First-principles data

When Cl substituting for one Si atom at a depth of 2.3 Å in Mo/Si-terminated tetragonal MoSi2(110) is calculated with RPBE on rescaled rev-vdW-DF2 geometries (remark: the same calculation in rev-vdW-DF2 missed its lab check on pure metals), the substitution energy of Cl for Si (Cl referenced to gas-phase HCl minus ½ H2, Si to solid Si) is 4.26 eV and the segregation energy E_seg with respect to the same type of site at a depth of 4.5 Å (negative if this site is favoured) is -0.27 eV. When an isolated neutral B–Rh atom pair (lowest-energy state found, zero impact parameter, as a function of c.m. collision energy) is calculated with scalar-relativistic ωB97M-V (remark: not checked against measurements), the minimum internuclear distance at a collision energy of 1 eV is 1.255 angstrom, the minimum internuclear distance at a collision energy of 3 eV is 1.215 angstrom, the minimum internuclear distance at a collision energy of 10 eV is 1.118 angstrom, the minimum internuclear distance at a collision energy of 30 eV is 0.976 angstrom, the minimum internuclear distance at a collision energy of 100 eV is 0.782 angstrom and the minimum internuclear distance at a collision energy of 300 eV is 0.581 angstrom. When wurtzite GaN with Sc on an Ga site and O on an N site, paired, at the 180° domain wall on (10-10) (m-plane IDB*, defect in the +1 charge state at (0.333, 0.667, 0) + (0.333, 0.667, -0.5), nonpolar parent setting, areal density 1/(99 Å²)) is calculated with r2SCAN on r2SCAN+rVV10 geometries (remark: not checked against measurements; uncorrected for its images' field, which can attract the wall), the defect–domain-wall binding energy (positive = attractive) is -0.018 eV and the magnitude of the defect energy difference between the two domains is 0.300 eV. When an interstitial fluorine atom (F_i) in tungsten(VI) oxide [P21/c] is calculated with DD-RSH-CAM, the minimum F–W interatomic distance in charge state +2 is 2.00 angstrom, the minimum F–W interatomic distance in charge state +1 is 2.04 angstrom and the minimum F–W interatomic distance in charge state -1 is 1.91 angstrom. We ran PBE0-D3(BJ) on r2SCAN+rVV10 geometries on the reaction B-N + HF → B-F + H-N of one molecule with one B-N bond in a-SiBCN (8 at.% H, Si28B24N54C8H10 supercell) (at one typical 1.46 Å bond of the attacked BN3 unit, leaving N shared by 1 B and 2 Si, its other bonds at 81° and 83° to this one) (remark: the glass is a bond-switching model; this glass's gap and easiest reactions may be those of defects) and found that its computed zone-center band gap of the bare supercell before adding the molecule is 4.09 eV, its computed zone-centre energy gap of the cell before the neighbouring molecule reacts is 4.10 eV and its computed zone-center band gap of the reacted supercell is 4.46 eV. We ran r2SCAN-D4/SMD//B3LYP-D4 on cleavage of the Si–C bond in SiF3-CH3, a molecular model of low-k organosilicate glass, by aqueous HF + H3O⁺ (associative reaction path, 1 M etchant as a preformed complex, 3 added explicit waters) (remark: this method missed its lab check) and found that its activation free energy at 25 °C (largest rise from the reactants or any earlier minimum) is 139.1 kJ mol⁻¹ and its base-10 logarithm of the per-bond Eyring rate in s⁻¹ at 25 °C and a pre-associated etchant concentration of 1 mol L⁻¹ is -11.6. When Si-doped wurtzite Al0.75Sc0.25N with Si on 12.5% of cation sites and charge-compensating vacancies on 4.17% of cation sites (σ = 0, single SQS configuration, Al28Sc12Si6N48) is calculated with DFT (r2SCAN) (remark: the same calculation in r2SCAN+rVV10 missed its lab check), the ε_∞ perpendicular to c is 4.82 and the high-frequency relative permittivity ε_∞ along c is 5.00. When one H2 molecule in porous organosilicate glass (SiCOH) with a CH3:Si ratio of 2:3 (Si27C18O45H54 model) (energetically preferred site in one glass model, centered 3.03 Å from the nearest atom of the unperturbed network, closest approach H–O at 2.82 Å) is calculated with PBE0-D3(BJ) on r2SCAN+rVV10 geometries (remark: not checked against measurements; the glass is a bond-switching model), the insertion energy (from the gas phase, negative when bound) is -0.10 eV. We ran r2SCAN+rVV10 + transition-state theory with a kT/h prefactor on an O vacancy near the interface of SiO2 on Si0.75Ge0.25(001) at the in-plane lattice constant of Si (0.1 Å into the amorphous SiO2 from interface 1, total charge 0, reaction: Si-Si + HF → Si-F + H-Si) (remark: one path at one site in one model; not checked against measurements) and found that its log10(k_f/s⁻¹) with zero-point energy correction at 125 °C is -5.4, its log10(k_f/s⁻¹) with zero-point energy correction at 400 °C is 2.3, its zero-point-corrected log10 of the reverse reaction rate in s⁻¹ at 125 °C is -22.1 and its zero-point-corrected log10 of the reverse reaction rate in s⁻¹ at 400 °C is -7.6. We ran HISS on near-interface regular Al–O bond, a-HfO2 on a-Al2O3 (0.3 Å into the amorphous Al2O3 from interface 2, total charge 0, reaction: among the atoms of Al-O + H2, a step that breaks H-H and forms Hf-H, Hf-H and O-H) (remark: one path at one site in one model; not checked against measurements) and found that its E_IS − E(site⁰) − E(H2, gas) is 0.58 eV and its final-state energy, E_FS, with the bare neutral site and H2 in the gas phase as the energy zero is 1.40 eV. When the gas-phase dissociative ionization e⁻ + CF3C≡CH → CF3 + C2H⁺ + 2 e⁻ (parent molecule: 3,3,3-trifluoropropyne) is calculated with CCSD(T)//ωB97X-D3(BJ), the minimum energy thermochemically required for the reaction at 0 K is 16.94 eV. We ran rev-vdW-DF2//r2SCAN+rVV10 on Hf(NO3)4 adsorbed on clean Cu(111) surface (A = 0.88 nm² per cell) (remark: this method missed its lab check on desorption; the adsorbed molecule has a nearly broken bond) and found that its adsorption energy for molecular (undissociated) adsorption, negative if favorable is -0.70 eV.